Calculations on CuNiO2 (space group C2/m, #12) with r²SCAN+U yield a Cu rms displacement from equilibrium along a, ⟨u_a²⟩^(1/2), at 298 K of 0.089 Å, a Cu rms displacement from equilibrium along b, ⟨u_b²⟩^(1/2), at 298 K of 0.059 Å, a Cu c-axis RMS displacement at 298 K of 0.064 Å, a Ni rms displacement from equilibrium along a, ⟨u_a²⟩^(1/2), at 298 K of 0.069 Å, a Ni rms displacement from equilibrium along b, ⟨u_b²⟩^(1/2), at 298 K of 0.061 Å and a Ni c-axis RMS displacement at 298 K of 0.063 Å.